Simulation summary

PbGaIO6 (P312, no. 149), -0.5% biaxial strain parallel to (0001) by GGA-PBEsol → lowest optical phonon at the zone centre (negative if imaginary) 80.84 cm⁻¹, mean electronic relative permittivity 4.669, long-wavelength refractive index (mean over directions) 2.161
SnRuLa (P4/nmm, no. 129) by PET-OMat-S (machine-learned potential) → lowest optical phonon at the zone centre (negative if imaginary) 71.89 cm⁻¹